With r²SCAN + Landauer transport, we obtain for the asymmetric 80° grain boundary (-8 5 3 1)/(1 3 -4 -11) in hcp Ru (remark: this method missed its lab check) a specific resistance of 0.628 fΩ m², an electron reflection coefficient R (mean), (-8 5 3 1) side incidence of 46.0 %, an electron reflection coefficient R (mean), (1 3 -4 -11) side incidence of 54.7 % and a specific Landauer conductance (per unit area) of 0.8011 ×10¹⁵ S/m².
Calculations on the intrinsic stacking fault on (1 1 1) with displacement vector 1/6[1 1 -2] in fcc Ir with r²SCAN + Landauer transport (remark: this method missed its lab check) yield a specific resistance of 0.134 fΩ m², an average electron reflection coefficient of 20.3 % and a specific Landauer conductance (per unit area) of 1.510 ×10¹⁵ S/m².
Calculations on the C54 TiSi2(001) / 7 atomic planes of N-terminated rock-salt TaN(111) / C54 TiSi2(001) junction (stack read upward, surface cells matched 3:7:3, imposed strain up to 0.4%, close-packed-row misorientation 18° at the first interface and 18° at the second, lattice constants increasing from a to c) with LAK + Landauer transport (remark: the same calculation in r2SCAN missed its lab check on sharp joins of pure metals; an idealized interface) yield a specific resistance of 3.82 fΩ m², an average electron reflection coefficient of 67.5 % and a specific Landauer conductance (per unit area) of 0.1768 ×10¹⁵ S/m².
Calculations on the bcc molybdenum (110) junction with a 15-atomic-plane N-terminated rock-salt TiN(111) liner (bottom-to-top order, commensurate at 10:9:10 surface unit cells, ≤0.9% strain, close-packed directions aligned) with PBEsol + Landauer transport (remark: the same calculation in r2SCAN missed its lab check on sharp joins of pure metals; an idealized interface) yield a specific resistance of 2.15 fΩ m², an average electron reflection coefficient of 71.9 % and a specific Landauer conductance (per unit area) of 0.3350 ×10¹⁵ S/m².